DFT results

Mn2LaSr2O7 (space group #107), neutral Vac_{O} (site 4 of 5), 48-atom host supercell by HSE06 → density of states within about 0.4 eV of the Fermi level 0.049 states/eV per atom, spin polarisation near the Fermi level 100 %, net spin moment of the cell 30 μB, largest spin moment on one atom 3.390 μB
Sn2Ga3PtCa3 (space group #189), (10-10) slab, 6.2 Å slab by r²SCAN → calculated band gap 0.0 eV
ScYSb2, (001) film, ~8 Å thick ({110} of the parent cubic lattice), outermost Sb replaced by As by PBEsol → mean distance to the nearest neighbour 2.786 Å, height between the outermost atoms 5.993 Å, distance from a replaced site to the nearest atom of the rest of the film 2.679 Å
Ti3TaNb2Hf2C8 (space group #1) by HSE12+SOC → density of states within about 0.4 eV of the Fermi level 0.190 states/eV per atom
Ti4MoIr3 (space group I4/mmm), (100) surface, 10.9 Å film by MGGAC → density of states within about 0.2 eV of the Fermi level 0.531 states/eV per atom
GaZrSe (space group #129), (100) slab, 9.1 Å slab by HSE06 → work function 4.2 eV
Ba2Sc2Au2Te3Se3 (space group Pm) by HSE06 → mean distance from Te to its 3 nearest neighbours 2.939 Å, mean distance from Se to its 3 nearest neighbours 2.710 Å
Pd2AgSn (space group Fm-3m), (110) surface, 6.8 Å film by HSE12 → calculated band gap 0.0 eV